| compound | symmetry | system | theory | remark | result |
|---|---|---|---|---|---|
| Si(100)(2×1) with 0.5 ML OH and 0.5 ML H paired on each dimer, with OH confined to one side of the row | - | surface Si atom (bonded to H and 2 Si, and to C of the adsorbate; 1.4 Å below the adsorbate-free surface's top heavy atom) beside reacted CO (inserted into a surface Si-Si bond), adsorbate coverage of 0.85 per nm² | PBEsol ΔSCF on r²SCAN+rVV10 geometries | other products may be lower | binding energy Eb of the silicon 2p3/2 level with respect to the vacuum level of the surface without adsorbates (calibrated to one measured line) 103.98 eV; Si 2p3/2 CLS relative to the substrate component 0.27 eV |
| ZrP2 | Pnma | r2SCAN-relaxed structure, b < a < c | DFT (r2SCAN) | - | ρ₀λ product along a (constant mean free path approximation) 39.0 ×10⁻¹⁶ Ω m²; b-axis ρ₀λ figure of merit in the constant-mean-free-path approximation 50.2 ×10⁻¹⁶ Ω m²; ρ₀λ product along c (constant mean free path approximation) 96.0 ×10⁻¹⁶ Ω m²; ρ·λ (constant-MFP model, with ρ taken as 3/Tr σ) 53.6 ×10⁻¹⁶ Ω m² |
| bare Ru(0001) surface | - | (ethylcyclopentadienyl)(pyrrolyl)ruthenium adsorbed on a full inhibitor layer of acetic acid (bound by AcOH → C2H3O2* + ½ H2; 7.6 per nm²), less one molecule per cell,, A = 1.57 nm² per cell | rev-vdW-DF2//r²SCAN+rVV10 | not checked against measurements | energy of molecular adsorption, with negative values meaning bound -0.52 eV |
| Ba2NiSi3 | P-62m | r2SCAN structure | r²SCAN + Boltzmann transport with a constant mean free path | not checked against measurements | orbital MR (B ⊥ I, Bλ = 100 T nm, three-axis average) 2.6 %; orbital MR (B ⊥ I, Bλ = 1000 T nm, three-axis average) 99 %; longitudinal Lorentz-force magnetoresistance Δρ/ρ0 (three-axis mean, B × mean free path = 100 T nm) 1.1 %; longitudinal Lorentz-force magnetoresistance Δρ/ρ0 (three-axis mean, B × mean free path = 1000 T nm) 29 % |